Q: What does HSE06 ΔSCF on r2SCAN geometries give for a Zn atom (neighbours O at 1.99, 1.99 and 2.02 Å; H at 1.73 Å; nearest metal Ga at 3.08 Å; 1.73 Å from the defect) at interstitial H (charge -1; as H on metal; nearest metals Zn at 1.7 Å, Ga at 1.8 Å, Ga at 3.0 Å, Zn at 3.3 Å and Ga at 3.3 Å) in InGaZnO4 quenched into the amorphous state at 3 K ps⁻¹ (remark: not checked against measurements; a learned potential made the glass; usually not the lowest form at this charge; includes a lasting rearrangement of the glass; without the cell's charged background, about 0.2 eV higher per unit of positive charge)?
A: The Zn 2p XPS binding energy shift vs. the mean over Zn atoms in the defect-free film is -0.24 eV.

Task: estimate the HSE06 ΔSCF on r2SCAN geometries result for a Zn atom (neighbours O at 1.92, 1.95 and 1.99 Å; H at 1.61 Å; nearest metal Zn at 2.50 Å; 1.61 Å from the defect) at an O vacancy holding one H (charge +1; as H on metal; the missing O was bonded to 1 In and 3 Zn; nearest metals Zn at 1.7 Å, In at 2.1 Å, Zn at 2.2 Å, Zn at 2.5 Å and Zn at 3.1 Å) in amorphous InZnO_x (In/Zn = 1/3) (remark: not checked against measurements; a learned potential made the glass; without the cell's charged background, about 0.2 eV higher per unit of positive charge).
Answer: Zn 2p XPS binding energy shift vs. the mean over Zn atoms in the defect-free film 0.25 eV